First-principles data

Within harmonic transition-state theory on RPBE//rev-vdW-DF2, cleavage of hydrogen from surface-bound MoO(OH)Br₂, with MoO₂Br₂ and H both staying adsorbed, on Mo₃Si(110) terminated by silicon is found to have a log10 of the forward rate constant in s⁻¹ at 200 °C of 0.6, a log10 of the forward rate constant in s⁻¹ at 300 °C of 2.8, a log10 of the forward rate constant in s⁻¹ at 400 °C of 4.4 and a log10 of the backward rate constant in site⁻¹ s⁻¹ at 300 °C and unit coverages of 3.6. Within harmonic transition-state theory on optB88-vdW//rev-vdW-DF2, H–N bond scission in adsorbed NH to give adatoms on Ru(0001) precovered with NH at 5.9 nm⁻² (1.02 nm² cell) (remark: the same calculation in rev-vdW-DF2 missed its lab check on clean surfaces' barriers) is found to have a log10 of the forward rate constant in s⁻¹ at 200 °C of 1.2, a log10 of the forward rate constant in s⁻¹ at 300 °C of 3.3, a log10 of the forward rate constant in s⁻¹ at 400 °C of 4.8 and a log10 of the backward rate constant in site⁻¹ s⁻¹ at 300 °C and unit coverages of 1.8. the elementary step H₂O* + * → OH* + H* on tetragonal WSi₂(112) with Si termination was studied in harmonic transition-state theory on RPBE//rev-vdW-DF2, where its log10 of the forward rate constant in s⁻¹ at 200 °C equals 8.5, its log10 of the forward rate constant in s⁻¹ at 300 °C equals 9.1, its log10 of the forward rate constant in s⁻¹ at 400 °C equals 9.5, its log10 of the backward rate constant in site⁻¹ s⁻¹ at 300 °C and unit coverages equals -4.4 and its log₁₀ of the surface reaction probability per collision from the gas phase at 300 °C equals -5.4. the reaction Hhfac* → hfac* + H* on Ir(111) (Hhfac: hexafluoroacetylacetone (enol), hfac: hexafluoroacetylacetonate) was studied in harmonic transition-state theory on RPBE//rev-vdW-DF2 (remark: the reactant is unbound in this method, so this means little), where its log10 of the forward rate constant in s⁻¹ at 200 °C equals 8.7, its log10 of the forward rate constant in s⁻¹ at 300 °C equals 9.5 and its log10 of the forward rate constant in s⁻¹ at 400 °C equals 10.2. Within harmonic transition-state theory on RPBE//rev-vdW-DF2, dissociation of adsorbed COOH into CO₂* and H* on Si-terminated C54 TiSi₂(111) is found to have a log10 of the forward rate constant in s⁻¹ at 200 °C of 5.2, a log10 of the forward rate constant in s⁻¹ at 300 °C of 6.6, a log10 of the forward rate constant in s⁻¹ at 400 °C of 7.6 and a log10 of the backward rate constant in site⁻¹ s⁻¹ at 300 °C and unit coverages of -2.4. Within harmonic transition-state theory on rev-vdW-DF2, the reaction TiCpNCl2* → TiNCl2* + (Cp)* on N/Ti-terminated TiN(100) (remark: this method missed its lab check on barriers) is found to have a log10 of the forward rate constant in s⁻¹ at 200 °C of -6.0, a log10 of the forward rate constant in s⁻¹ at 300 °C of -2.7, a log10 of the forward rate constant in s⁻¹ at 400 °C of -0.5 and a log10 of the backward rate constant in site⁻¹ s⁻¹ at 300 °C and unit coverages of -4.3. Within harmonic transition-state theory on rev-vdW-DF2, scission of surface-bound MoO(CH₃)Cl into surface-bound MoOCl and CH₃ on Mo(110) (remark: this method missed its lab check on barriers; an earlier saddle may be higher) is found to have a log10 of the forward rate constant in s⁻¹ at 200 °C of 12.1, a log10 of the forward rate constant in s⁻¹ at 300 °C of 12.2, a log10 of the forward rate constant in s⁻¹ at 400 °C of 12.2 and a log10 of the backward rate constant in site⁻¹ s⁻¹ at 300 °C and unit coverages of 6.6. the O-transfer step from adsorbed CCCHCHO to the Cu(111) surface, CCCHCHO* → CHCHCC* + O* was studied in harmonic transition-state theory on RPBE//rev-vdW-DF2, where its log10 of the forward rate constant in s⁻¹ at 200 °C equals -8.1, its log10 of the forward rate constant in s⁻¹ at 300 °C equals -4.5, its log10 of the forward rate constant in s⁻¹ at 400 °C equals -2.0 and its log10 of the backward rate constant in site⁻¹ s⁻¹ at 300 °C and unit coverages equals 6.0. Within harmonic transition-state theory on r2SCAN+rVV10//rev-vdW-DF2, the reaction OSiO* → SiO* + O* on Rh(111) (remark: the same calculation in rev-vdW-DF2 missed its lab check on barriers; the slab's lower magnetic state isn't used) is found to have a log10 of the forward rate constant in s⁻¹ at 200 °C of 5.2, a log10 of the forward rate constant in s⁻¹ at 300 °C of 6.6, a log10 of the forward rate constant in s⁻¹ at 400 °C of 7.6 and a log10 of the backward rate constant in site⁻¹ s⁻¹ at 300 °C and unit coverages of 6.3. the surface reaction CH₃C(O)CHCCH₂_ads → CH₃C(O)CHCCH_ads + H_ads on IrAl(110), Al/Ir termination was studied in harmonic transition-state theory on rev-vdW-DF2 (remark: this method missed its lab check on barriers), where its log10 of the forward rate constant in s⁻¹ at 200 °C equals 8.4, its log10 of the forward rate constant in s⁻¹ at 300 °C equals 9.2, its log10 of the forward rate constant in s⁻¹ at 400 °C equals 9.7, its log10 of the backward rate constant in site⁻¹ s⁻¹ at 300 °C and unit coverages equals 3.0 and its log₁₀ of the surface reaction probability per collision from the gas phase at 300 °C equals 0.0. Within harmonic transition-state theory on RPBE//rev-vdW-DF2, the surface reaction SiH₃CH₂CHCH₂_ads → SiH₂CH₂CHCH₂_ads + H_ads on CoSi(100), Co/Si termination (remark: the barrier may be too low, as DFT didn't follow the whole path; it probably has a faster way to split) is found to have a log10 of the forward rate constant in s⁻¹ at 200 °C of 10.1, a log10 of the forward rate constant in s⁻¹ at 300 °C of 10.5, a log10 of the forward rate constant in s⁻¹ at 400 °C of 10.9, a log10 of the backward rate constant in site⁻¹ s⁻¹ at 300 °C and unit coverages of 7.7 and a log₁₀ of the surface reaction probability per collision from the gas phase at 300 °C of -0.1. Ta(NH₂)I* → Ta(HI)(NH)* on the N-terminated ε-TaN(101̄1) surface was studied in harmonic transition-state theory on optB88-vdW//rev-vdW-DF2 (remark: the same calculation in rev-vdW-DF2 missed its lab check on barriers), where its log10 of the forward rate constant in s⁻¹ at 200 °C equals -10.2, its log10 of the forward rate constant in s⁻¹ at 300 °C equals -5.9, its log10 of the forward rate constant in s⁻¹ at 400 °C equals -2.9 and its log10 kb(300 °C) in s⁻¹, backward reaction equals 7.6.